| formula | case | functional | result |
|---|---|---|---|
| gaseous In(PH3)⁺ | singlet, cation of: (phosphine)indium | ωB97X-D3(BJ) | In–P distance 2.959 angstrom |
| the second transition state in the aqueous cleavage of the In-P bond of InCl2(H2O)-PH2 (a cluster model of InP) by HF | 3 further explicit waters, etchant at 1 mol/L, a path on which the metal first binds the new group; at this point: H transfer | B3LYP-D4/C-PCM | length of the In–P bond to the leaving group 2.521 angstrom; imaginary frequency (absolute value) 894 cm⁻¹ |
| the sixth transition state in the aqueous oxidation of the In-P bond of In(OH)2(H2O)-PH2 (a cluster model of InP) by H2O2 | 3 further explicit waters, etchant at 1 mol/L, multistep oxidation; at this point: In-P breaks | B3LYP-D4/C-PCM | length of the In–P bond to the leaving group 3.878 angstrom; imaginary frequency (absolute value) 75 cm⁻¹ |
| the second transition state in the aqueous cleavage of the In-P bond of InCl2(H2O)-PH2 (a cluster model of InP) by HCl | 3 further explicit waters, etchant at 1 mol/L, its parts already together, a path on which the metal first binds the new group; at this point: H transfer | B3LYP-D4/C-PCM | length of the In–P bond to the leaving group 2.531 angstrom; imaginary frequency (absolute value) 932 cm⁻¹ |